Simulation summary

Q: What does DFT-HSE06 give for Cu6S5Se in C222, #21?
A: The calculated band-gap energy is 0.0 eV.

Q: What does DFT-PBEsol give for Mg2SnBeSe4 in C2/m, #12?
A: The ΔHf is -0.7 eV atom⁻¹.

Q: What does rev-vdW-DF2 give for AlS2 in P-1, #2?
A: The calculated lowest direct bandgap is 1.629 eV.

Task: estimate the DFT-HSE06 result for BaSrInSbO6 in F-43m, #216.
Answer: calculated band-gap energy 2.8 eV